First-principles data

Compound	Space group	Case	Functional	Result
Zr6FeSb2	P-62m	-	r²SCAN	mean-field transition temperature TMF 402 K; Curie-Weiss temperature θCW 381 K; spin-wave bandwidth 218 meV
intermetallic La2IrAl3	R-3m, #166	-	r²SCAN	electric field gradient (EFG) Vzz at iridium nuclei 5.35 ×10²¹ V/m²; Ir quadrupolar asymmetry parameter ηQ 0.00
intermetallic Fe2CoPd9	P4/mmm, #123	-	r2SCAN + spin-orbit coupling	MAE per unit volume 0.44 MJ/m³; magneto-crystalline anisotropy energy E_MCA 0.16 meV per magnetic atom; anisotropy field 1.3 T; dimensionless magnetic hardness (κ) 0.90; upper limit of the energy product 134 kJ/m³
Cu2In2TeS3	C2	N on S's site, site 2b at 0 0.2 0.5	DD-RSH-CAM	charge-state transition level (0/-) referenced to the VBM 0.94 eV; charge-state transition level (0/-) under the CBM 0.40 eV
lanthanum platinum chloride (La6PtCl11)	C2/m, #12	-	r2SCAN+rVV10	nearest-neighbour bond length d(La–Pt) 2.71 angstrom; nearest-neighbour bond length d(La–Cl) 2.86 angstrom
PdSO3	P21/m, #11	300 K	r2SCAN+rVV10	a-axis lattice thermal conductivity 3.7 W m-1 K-1; lattice thermal conductivity κl in the b direction 17 W m-1 K-1; κL along c 9.5 W m-1 K-1
intermetallic MnCo5	P4/mmm, #123	-	r2SCAN + spin-orbit coupling	μ_orb of Mn (spins ∥ c) 0.013 μ_B; local orbital moment on Mn for spin quantisation along the a axis 0.017 μ_B
2H-Ge	-	hole-type charge carriers	HSE06 + spin-orbit coupling	Seebeck coefficient at 300 K and a carrier concentration of 1e+18 cm⁻³ 279 uV/K; Seebeck coefficient at 300 K and a carrier concentration of 1e+19 cm⁻³ 139 uV/K; Seebeck coefficient at 300 K and a carrier concentration of 1e+20 cm⁻³ 66 uV/K